Simulation summary

## ordered Ga0.25Al0.75N in Pm, Vac_N center, Wyckoff position 1a (0.88, 0, 0.34)
DD-RSH-CAM results
remark: further charges may be stable
(0/−) CTL above the VBM: 5.00 eV
(0/−) CTL below the CBM: 0.70 eV

## ordered Mg0.75Zn0.25O in Cm, Li_Mg center, Wyckoff position 2a (0.25, 0, 0.92)
hybrid DFT (HSE06) results
remark: further charges may be stable
(0/−) CTL above the VBM: 0.82 eV
(0/−) CTL below the CBM: 3.50 eV

## Al3BC3 in P6_3cm, Vac_Al center, Wyckoff 6c, x = 0.35, y = 0, z = 0.89
hybrid DFT (HSE06) results
remark: further charges may be stable
(2−/3−) CTL above the VBM: 1.37 eV
(2−/3−) CTL below the CBM: 1.20 eV

## wurtzite AlAs in P63mc, Ti on Al's site
r2SCAN with HSE06 band edges results
(+/0) CTL above the VBM: 0.91 eV
(+/0) CTL below the CBM: 1.49 eV
(0/−) CTL above the VBM: 1.70 eV
(0/−) CTL below the CBM: 0.70 eV

## olivine-type Mg2SiSe4, H_i center
hybrid DFT (HSE06) results
(+/−) CTL above the VBM: 1.67 eV
(+/−) CTL below the CBM: 1.40 eV

## monoclinic HfO2 in P21/c, Ca on Hf's site next to interstitial H
PBE0 results
(−/3−) CTL above the VBM: 4.98 eV

## Cu2InAlTe4 in I-4, Sn on In's site
DD-RSH-CAM results
(+/0) CTL above the VBM: 1.01 eV
(+/0) CTL below the CBM: 0.90 eV
(0/−) CTL above the VBM: 1.37 eV
(0/−) CTL below the CBM: 0.54 eV

## ScSiSe3 in R-3, Sb_Se center
r2SCAN+rVV10 with HSE06 band edges results
remark: further charges may be stable
(3+/+) CTL above the VBM: 0.34 eV
(3+/+) CTL below the CBM: 1.69 eV
(+/0) CTL above the VBM: 0.80 eV
(+/0) CTL below the CBM: 1.23 eV
(0/−) CTL above the VBM: 1.30 eV
(0/−) CTL below the CBM: 0.73 eV

## Cd3BeS4 in I-42m, H_i center
hybrid DFT (HSE06) results
(+/−) CTL above the VBM: 2.21 eV
(+/−) CTL below the CBM: 0.50 eV

## bixbyite In2O3 in Ia-3, N on O's site next to Ti on In's site
PBE0 results
remark: N_O–Ti_In(+5) may not be converged
(5+/3+) CTL above the VBM: 0.85 eV

## AgIn3P2Se2 in P-4m2, Mg_In center, 2f site at (0.5, 0.5, 0.26)
r2SCAN+rVV10 with HSE06 band edges results
(0/−) CTL above the VBM: 0.07 eV
(0/−) CTL below the CBM: 0.88 eV

## Ca5Si2N6 in C2/m, P_Si center, 4i position, fractional coordinates 0.35, 0, 0.93
r2SCAN with HSE06 band edges results
remark: further charges may be stable
(+/−) CTL above the VBM: 2.70 eV
(+/−) CTL below the CBM: 1.02 eV

## CuAu-ordered Ga0.5Al0.5N in P-4m2, vanadium replacing Ga
hybrid DFT (HSE06) results
(2+/+) CTL above the VBM: 1.07 eV
(2+/+) CTL below the CBM: 3.10 eV
(+/0) CTL above the VBM: 2.07 eV
(+/0) CTL below the CBM: 2.10 eV

## KC3O4N3 in C2/m, Cl_O center, 8j site at (0.19, 0.25, 0.69)
hybrid DFT (HSE06) results
(+/0) CTL above the VBM: 0.54 eV
(+/0) CTL below the CBM: 1.07 eV

## ordered Ga0.5Al1.5O3 in R-3, O_i center
r2SCAN with HSE06 band edges results
remark: further charges may be stable
(2+/+) CTL above the VBM: 0.42 eV
(2+/+) CTL below the CBM: 6.46 eV
(+/0) CTL above the VBM: 1.69 eV
(+/0) CTL below the CBM: 5.19 eV
(0/2−) CTL above the VBM: 3.89 eV
(0/2−) CTL below the CBM: 2.99 eV

## Sc3In3ZrSe8 in R-3m, Vac_Zr center
hybrid DFT (HSE06) results
remark: further charges may be stable
(3−/4−) CTL above the VBM: 0.06 eV
(3−/4−) CTL below the CBM: 0.24 eV